Computed values

Within harmonic transition-state theory on r2SCAN+rVV10//rev-vdW-DF2, *CH3C(O)N → *CH2C(O)N + *H over Cu(111) (remark: the same calculation in rev-vdW-DF2 missed its lab check on barriers) is found to have a base-10 logarithm of the forward reaction rate constant in s⁻¹ at 200 °C of -5.3, a base-10 logarithm of the forward reaction rate constant in s⁻¹ at 300 °C of -2.3, a base-10 logarithm of the forward reaction rate constant in s⁻¹ at 400 °C of -0.2 and a log10 of the reverse rate constant in s⁻¹ at 300 °C, per site at unit coverages of 7.1.
the reaction CHNH* → CNH* + H* on Mo/Si-terminated tetragonal MoSi2(110) was studied in harmonic transition-state theory on optB88-vdW//rev-vdW-DF2 (remark: the same calculation in rev-vdW-DF2 missed its lab check on barriers; a much lower path may exist), where its base-10 logarithm of the forward reaction rate constant in s⁻¹ at 200 °C equals 0.0, its base-10 logarithm of the forward reaction rate constant in s⁻¹ at 300 °C equals 2.8, its base-10 logarithm of the forward reaction rate constant in s⁻¹ at 400 °C equals 4.7 and its log10 of the reverse rate constant in s⁻¹ at 300 °C, per site at unit coverages equals 8.4.
the reaction Ti(cyclo[CCHCHCHCH])(Cp)* → Ti(Cp)* + cyclo[CCHCHCHCH]* on Al-terminated Al3Ti(110) was studied in harmonic transition-state theory on RPBE//rev-vdW-DF2, where its base-10 logarithm of the forward reaction rate constant in s⁻¹ at 200 °C equals 8.2, its base-10 logarithm of the forward reaction rate constant in s⁻¹ at 300 °C equals 9.1, its base-10 logarithm of the forward reaction rate constant in s⁻¹ at 400 °C equals 9.7 and its log10 of the reverse rate constant in s⁻¹ at 300 °C, per site at unit coverages equals 9.6.
Within harmonic transition-state theory on RPBE//rev-vdW-DF2, *MoO2I2 → *MoOI2 + *O over Mo(111) (remark: a bond is so stretched that an adsorbate may be little more than its pieces; it probably has a faster way to split) is found to have a base-10 logarithm of the forward reaction rate constant in s⁻¹ at 200 °C of 7.8, a base-10 logarithm of the forward reaction rate constant in s⁻¹ at 300 °C of 8.7 and a base-10 logarithm of the forward reaction rate constant in s⁻¹ at 400 °C of 9.4.
the reaction CH2NH* → CH2* + NH* on W(110) was studied in harmonic transition-state theory on optB88-vdW//rev-vdW-DF2 (remark: the same calculation in rev-vdW-DF2 missed its lab check on barriers), where its base-10 logarithm of the forward reaction rate constant in s⁻¹ at 200 °C equals 6.8, its base-10 logarithm of the forward reaction rate constant in s⁻¹ at 300 °C equals 7.9, its base-10 logarithm of the forward reaction rate constant in s⁻¹ at 400 °C equals 8.7, its log10 of the reverse rate constant in s⁻¹ at 300 °C, per site at unit coverages equals -3.2 and its log10 of the reactive sticking probability at 300 °C equals 0.0.
the elementary step HCOOH* → CHOH* + O* on EtCp-covered Ru(0001) (1.9 EtCp nm⁻²) (in-plane cell area 1.59 nm²) was studied in harmonic transition-state theory on rev-vdW-DF2 (remark: this method missed its lab check on clean surfaces' barriers), where its base-10 logarithm of the forward reaction rate constant in s⁻¹ at 200 °C equals 4.8, its base-10 logarithm of the forward reaction rate constant in s⁻¹ at 300 °C equals 6.1 and its base-10 logarithm of the forward reaction rate constant in s⁻¹ at 400 °C equals 7.0.
the reaction Si3H8* → SiH3SiH2SiH2* + H* on Sc/Si-terminated ScSi(010) (axes c < a < b) was studied in harmonic transition-state theory on rev-vdW-DF2 (remark: this method missed its lab check on barriers; it probably has a faster way to split), where its base-10 logarithm of the forward reaction rate constant in s⁻¹ at 200 °C equals 12.8, its base-10 logarithm of the forward reaction rate constant in s⁻¹ at 300 °C equals 12.9, its base-10 logarithm of the forward reaction rate constant in s⁻¹ at 400 °C equals 13.0 and its log10 of the reactive sticking probability at 300 °C equals 0.0.
Within harmonic transition-state theory on RPBE//rev-vdW-DF2, the reaction cyclo[C(C)CHCHCHCH]* + O* → cyclo[C(C)CCHCHCH]* + OH* on Rh(211) is found to have a log10 of the forward rate constant in site⁻¹ s⁻¹ at 200 °C and unit coverages of -4.0, a log10 of the forward rate constant in site⁻¹ s⁻¹ at 300 °C and unit coverages of -1.1, a log10 of the forward rate constant in site⁻¹ s⁻¹ at 400 °C and unit coverages of 1.0 and a log10 of the reverse rate constant in s⁻¹ at 300 °C, per site at unit coverages of 2.4.
the reaction AlBrI* → AlBr* + I* on Al-terminated γ-TiAl(110) was studied in harmonic transition-state theory on r2SCAN+rVV10//rev-vdW-DF2 (remark: the same calculation in rev-vdW-DF2 missed its lab check on barriers; the slab's lower magnetic state isn't used), where its base-10 logarithm of the forward reaction rate constant in s⁻¹ at 200 °C equals 9.9, its base-10 logarithm of the forward reaction rate constant in s⁻¹ at 300 °C equals 10.3, its base-10 logarithm of the forward reaction rate constant in s⁻¹ at 400 °C equals 10.7 and its log10 of the reverse rate constant in s⁻¹ at 300 °C, per site at unit coverages equals 11.7.
Within harmonic transition-state theory on r2SCAN+rVV10//rev-vdW-DF2, the reaction Ir(C2H4)2(Cp)* → Ir(C2H4)(Cp)* + C2H4* on Ir(111) (remark: the same calculation in rev-vdW-DF2 missed its lab check on barriers; only an estimate, as no saddle converged) is found to have a base-10 logarithm of the forward reaction rate constant in s⁻¹ at 200 °C of 1.8, a base-10 logarithm of the forward reaction rate constant in s⁻¹ at 300 °C of 4.2, a base-10 logarithm of the forward reaction rate constant in s⁻¹ at 400 °C of 5.9, a log10 of the reverse rate constant in s⁻¹ at 300 °C, per site at unit coverages of -20.7 and a log10 of the reactive sticking probability at 300 °C of -2.3.
the reaction Ti(HF)NF2* → TiNF2* + HF* on N/Ti-terminated TiN(100) was studied in harmonic transition-state theory on RPBE//rev-vdW-DF2 (remark: a bond is so stretched that an adsorbate may be little more than its pieces; freeing the products takes more than this barrier; a reactant or product has no intact minimum), where its base-10 logarithm of the forward reaction rate constant in s⁻¹ at 200 °C equals 12.9, its base-10 logarithm of the forward reaction rate constant in s⁻¹ at 300 °C equals 12.9 and its base-10 logarithm of the forward reaction rate constant in s⁻¹ at 400 °C equals 13.0.
Within harmonic transition-state theory on RPBE//rev-vdW-DF2, C2* decomposition to 2 C* over cobalt (0001) is found to have a base-10 logarithm of the forward reaction rate constant in s⁻¹ at 200 °C of -4.0, a base-10 logarithm of the forward reaction rate constant in s⁻¹ at 300 °C of -1.0, a base-10 logarithm of the forward reaction rate constant in s⁻¹ at 400 °C of 1.1 and a log10 of the reverse rate constant in s⁻¹ at 300 °C, per site at unit coverages of 4.2.
Within harmonic transition-state theory on RPBE//rev-vdW-DF2, the TiSi2(131) surface step SiH3I(ad) → SiH2I(ad) + H(ad) (Strukturbericht C54, Si/Ti-terminated, cell edges a < b < c) (remark: it probably has a faster way to split) is found to have a base-10 logarithm of the forward reaction rate constant in s⁻¹ at 200 °C of 13.0, a base-10 logarithm of the forward reaction rate constant in s⁻¹ at 300 °C of 13.1, a base-10 logarithm of the forward reaction rate constant in s⁻¹ at 400 °C of 13.1, a log10 of the reverse rate constant in s⁻¹ at 300 °C, per site at unit coverages of 9.2 and a log10 of the reactive sticking probability at 300 °C of 0.0.
the reaction Ta(CH3)2Cl* → Ta(CH3)Cl* + CH3* on Al-terminated Al3Ta(110) was studied in harmonic transition-state theory on optB88-vdW//rev-vdW-DF2 (remark: the same calculation in rev-vdW-DF2 missed its lab check on barriers; the saddle is mainly another motion than the bond's breaking), where its base-10 logarithm of the forward reaction rate constant in s⁻¹ at 200 °C equals 8.1, its base-10 logarithm of the forward reaction rate constant in s⁻¹ at 300 °C equals 9.1, its base-10 logarithm of the forward reaction rate constant in s⁻¹ at 400 °C equals 9.8 and its log10 of the reverse rate constant in s⁻¹ at 300 °C, per site at unit coverages equals 7.4.
the reaction Al(Me-amd)(C2H5)* → Al(Me-amd)* + C2H5* on Al/Rh-terminated RhAl(110) (Me-amd: N,N'-dimethylacetamidinate) was studied in harmonic transition-state theory on optB88-vdW//rev-vdW-DF2 (remark: the same calculation in rev-vdW-DF2 missed its lab check on barriers), where its base-10 logarithm of the forward reaction rate constant in s⁻¹ at 200 °C equals 5.9, its base-10 logarithm of the forward reaction rate constant in s⁻¹ at 300 °C equals 7.3, its base-10 logarithm of the forward reaction rate constant in s⁻¹ at 400 °C equals 8.3 and its log10 of the reverse rate constant in s⁻¹ at 300 °C, per site at unit coverages equals 7.5.
the reaction W((CH3)3CN)(N(CH3)2)* → W(N(CH3)2)* + (CH3)3CN* on Si-terminated tetragonal WSi2(112) was studied in harmonic transition-state theory on RPBE//rev-vdW-DF2, where its base-10 logarithm of the forward reaction rate constant in s⁻¹ at 200 °C equals -8.4, its base-10 logarithm of the forward reaction rate constant in s⁻¹ at 300 °C equals -4.8, its base-10 logarithm of the forward reaction rate constant in s⁻¹ at 400 °C equals -2.3 and its log10 of the reverse rate constant in s⁻¹ at 300 °C, per site at unit coverages equals -2.0.